Computed values

trimolybdenum silicide (Mo3Si) [Pm-3n], V_Si–He complex, He next to 2 Mo and 4 Si, one Mo atom moved from its own site to a site of Si by r²SCAN → smallest ħω of the three localized He modes in a rigid host lattice 52 meV, energy quantum of the second-highest of the three localised helium vibrations with the host held fixed 65 meV, energy of the highest of the three local vibrational modes of He in a frozen host lattice 65 meV
TiAl3 [I4/mmm], He migration by the interstitial mechanism, at the highest saddle for diffusion in three dimensions, He next to 2 Ti and 4 Al by r²SCAN → lower He vibrational frequency ħω normal to the jump path in a rigid host lattice 48 meV, higher vibrational energy ħω of He perpendicular to the migration path (host atoms fixed) 51 meV
cobalt disilicide (CoSi2) [Fm-3m], V_Co–He complex, He next to 8 Si and 5 Co by r²SCAN → smallest ħω of the three localized He modes in a rigid host lattice 80 meV, energy quantum of the second-highest of the three localised helium vibrations with the host held fixed 90 meV, energy of the highest of the three local vibrational modes of He in a frozen host lattice 90 meV